Calculations on the band of the Si-O stretch of OH bonded to Si (mixed with the motion of the slab's own bonds; the 3rd highest in wavenumber of 3 such; one mode per cell) at the reacting site after the step O-H* + HfCl4 → O-HfCl3* + HCl on α-quartz SiO₂(10-10) with 7.6 vicinal silanols per nm² (1.3 nm² cell) with DFT-PBEsol (remark: not checked against measurements; the product may have lower forms) yield a surface-normal component of the infrared intensity per cell of 3.6 km/mol.